Simulation summary

LaMo$_{2}$O$_{6}$ (lanthanum molybdenum oxide) (space group P2$_{1}$) by r2SCAN+U shifted to the HSE06 gap → long-wavelength refractive index 2.30, optical dielectric constant 5.30, refractive index at 589 nm 2.46, long-wavelength birefringence 0.304, optical anisotropy Δn (589 nm) 0.548, optical absorption edge at 1 μm⁻¹ (direct transitions only) 1.83 eV
TlAgHg$_{2}$Cl$_{8}$ (thallium silver mercury chloride) (space group P-1) by r2SCAN+rVV10 shifted to the HSE06 gap → long-wavelength refractive index 2.03, optical dielectric constant 4.11, refractive index at 589 nm 2.14, long-wavelength birefringence 0.171, optical anisotropy Δn (589 nm) 0.201, optical absorption edge at 1 μm⁻¹ (direct transitions only) 2.48 eV
Na3Mg(CO3)(PO4) (space group P21/m) by r2SCAN shifted to the HSE06 gap → long-wavelength refractive index 1.53, optical dielectric constant 2.36, refractive index at 589 nm 1.55, long-wavelength birefringence 0.071, optical anisotropy Δn (589 nm) 0.075, ν$_{d}$ 74 [expt.: refractive index 1.546 (bradleyite, single crystal, at 589 nm)]
LiBeAsO4 (space group I-4) by r2SCAN shifted to the HSE06 gap → long-wavelength refractive index 1.66, optical dielectric constant 2.76, refractive index at 589 nm 1.68, long-wavelength birefringence 0.009, optical anisotropy Δn (589 nm) 0.009, ν$_{d}$ 64
C$_{5}$H$_{8}$BF$_{3}$N$_{2}$ (space group P2$_{1}$/m) by r2SCAN+rVV10 shifted to the HSE06 gap → long-wavelength refractive index 1.58, optical dielectric constant 2.51, refractive index at 589 nm 1.60, long-wavelength birefringence 0.189, optical anisotropy Δn (589 nm) 0.204, ν$_{d}$ 44
RbCdCrF$_{6}$ (rubidium cadmium chromium fluoride) (space group Imma) by r2SCAN+U shifted to the HSE06 gap → long-wavelength refractive index 1.50, optical dielectric constant 2.26, refractive index at 589 nm 1.51, long-wavelength birefringence 0.024, optical anisotropy Δn (589 nm) 0.026, ν$_{d}$ 68
KBaUO4 (space group I4mm) by r2SCAN+U shifted to the HSE06 gap → long-wavelength refractive index 1.88, optical dielectric constant 3.55, refractive index at 589 nm 1.92, long-wavelength birefringence 0.080, optical anisotropy Δn (589 nm) 0.083, ν$_{d}$ 36
Sr$_{3}$CaSe$_{4}$ (strontium calcium selenide) (space group Cmmm) by r2SCAN+rVV10 shifted to the HSE06 gap → long-wavelength refractive index 2.19, optical dielectric constant 4.81, refractive index at 589 nm 2.30, long-wavelength birefringence 0.001, optical anisotropy Δn (589 nm) 0.001, ν$_{d}$ 15